Simulation summary

When Ni2Si (Pnma) is measured, the work function is 4.9 eV. Calculations on the (100) dinickel silicide surface (No. 62) (outer planes as cut: Ni/Ni/Ni/Ni at depths of 0.0/0.6/1.1/1.7 Å, axes: 5.0 × 3.7 × 7.0 Å) with r2SCAN+rVV10//rev-vdW-DF2 (remark: not checked against measurements) yield a vacuum work function of 4.45 eV. Calculations on the (210) PdAl surface (No. 198) (outer planes as cut: AlPd/Pd/Al/Al at depths of 0.0/0.2/0.3/0.4 Å) with rev-vdW-DF2 (remark: not checked against measurements) yield a vacuum work function of 4.86 eV. Calculations on one layer of pseudomorphic Re on Ru(0001) with r2SCAN+rVV10 (remark: the added element's arrangement is assumed) yield a vacuum work function of 5.50 eV. Calculations on the (331) surface of PtAl2 (Fm-3m) (outer planes as cut: Al/Al/Pt/Al at depths of 0.0/0.7/1.0/1.4 Å) with optB88-vdW//rev-vdW-DF2 (remark: not checked against measurements; the surface reconstructs far from this termination) yield a vacuum work function of 4.28 eV. With optB88-vdW//rev-vdW-DF2, we obtain for the (10-11) surface of WAl5 (P6322) (outer planes as cut: Al/Al/Al/Al at depths of 0.0/0.3/0.7/1.0 Å) (remark: not checked against measurements) a vacuum work function of 4.35 eV. With rev-vdW-DF2, we obtain for the (210) surface of Al3Sc (Pm-3m) (outer planes as cut: Al2/AlSc/Al2/AlSc at depths of 0.0/0.9/1.8/2.7 Å) (remark: not checked against measurements) a vacuum work function of 4.64 eV. When TiSi2 (Fddd) is measured, the work function is 3.95 eV. With rev-vdW-DF2, we obtain for the (111) surface of TiSi2 (Fddd) (outer planes as cut: Si/Si/Si/Ti at depths of 0.0/0.3/1.2/1.5 Å, axes: 4.8 × 8.3 × 8.5 Å) (remark: not checked against measurements) a vacuum work function of 5.08 eV. With RPBE, we obtain for Rh(111) with a quarter monolayer of I (remark: the added element's arrangement is assumed) a vacuum work function of 4.24 eV. Calculations on the (100) pentamolybdenum trisilicide surface (No. 140) (outer planes as cut: Mo2/Si2/Mo2/Mo2Si2 at depths of 0.0/0.6/1.4/2.2 Å, axes: 9.7 × 9.7 × 4.9 Å) with rev-vdW-DF2 (remark: not checked against measurements) yield a vacuum work function of 4.75 eV. With r2SCAN, we obtain for brittle cleavage on a (111) plane containing an interstitial hydrogen layer in aluminum (No. 225) (hydrogen sheet of 29.04 atoms per nm², i.e. 2 per primitive 1×1 cell, uncharged cell, split between atomic planes separated by 2.30 Å, surface then relaxed with the hydrogen on it) a vacuum work function (of the face with H) of 3.99 eV. In experiments on NiSi (Pnma), the work function is 4.82 eV. With r2SCAN+rVV10//rev-vdW-DF2, we obtain for the (201) nickel monosilicide surface (No. 62) (outer planes as cut: Ni/Si/Ni/Ni at depths of 0.0/0.2/0.3/1.1 Å, axes: 5.2 × 3.4 × 5.6 Å) (remark: not checked against measurements) a vacuum work function of 4.75 eV. Calculations on the (101) rhodium silicide surface (No. 62) (outer planes as cut: Si/Si/Si/Rh2 at depths of 0.0/1.1/1.6/1.8 Å, axes: 5.6 × 3.1 × 6.4 Å) with RPBE//rev-vdW-DF2 (remark: not checked against measurements) yield a vacuum work function of 4.89 eV.